When unstrained V2O3 (R-3c) is measured, the ordered moment is 1.2 μB (for V). At the r²SCAN level, corundum-type vanadium sesquioxide (uniaxial strain ∥ [112̄0]: +3%) shows a density of electronic states g(E) within roughly 0.2 eV on either side of the Fermi level of 0.484 states/eV per atom, a spin polarisation near the Fermi level of 100 %, a maximum local spin moment of 1.907 Bohr magnetons and a uniaxial stress σ (positive in tension) of 4.118 GPa. According to PBEsol, Nb₂VCr [P4/mmm] has a density of electronic states g(E) within roughly 0.2 eV on either side of the Fermi level of 1.372 states/eV per atom, a mean carrier speed at the Fermi energy of 4.044 10⁵ m/s, a G_Hill of 29.62 GPa, an E_Hill of 84.71 GPa, a C11 of 310.0 GPa and a C12 of 153.4 GPa. At the PBEsol level, rutile TaO2 [P42/mnm] (-3.6% biaxial strain in the (110) plane) shows a density of electronic states g(E) within roughly 0.2 eV on either side of the Fermi level of 0.344 states/eV per atom, an E_strained − E_unstrained of 68.91 meV per atom and a direction-averaged in-plane stress σip (positive for tension) of -28.46 GPa. According to r²SCAN, CeNi [Cmcm] has a density of electronic states g(E) within roughly 0.2 eV on either side of the Fermi level of 2.035 states/eV per atom and a mean carrier speed at the Fermi energy of 1.659 10⁵ m/s.